Computed values

formula & case & theory & remark & site-projected s spin magnetisation (PAW sphere) [electrons] & l = 1 projected spin population in the atom's PAW augmentation sphere [electrons] & local d spin magnetization in the PAW sphere [electrons] \\
\hline
low-density a-InGaZnO₄ model with ρ = 5.24 g·cm⁻³ & In atom (neighbours O at 2.11, 2.11, 2.12, 2.24 and 2.39 Å; nearest metal Ga at 2.87 Å; 4.89 Å from the defect) at an O vacancy holding one H (charge 0; as H on metal; the missing O was bonded to 1 In, 1 Ga and 1 Zn; nearest metals In at 1.5 Å, Ga at 1.8 Å, Zn at 2.2 Å, Zn at 3.4 Å and Zn at 3.5 Å) & HSE06 on r2SCAN geometries & a learned potential made the glass; this form is never the stable one in HSE06 & 0.007 & 0.003 & 0.000 \\